{"formula": "non-crystalline InGaZnO4", "case": "O atom (bonded to 1 In and 3 Zn; 3.17 Å from the defect) at an O vacancy (charge +2; the missing O was bonded to 2 Ga and 1 Zn; nearest metals Ga at 2.3 Å, Zn at 2.4 Å, Ga at 2.4 Å, Ga at 3.1 Å and In at 3.5 Å)", "xc": "HSE06 on r2SCAN geometries", "remark": "such values missed their lab check; a learned potential made the glass; the sign means little, as η is near 1", "¹⁷O QCC (C_Q) [MHz]": 2.76}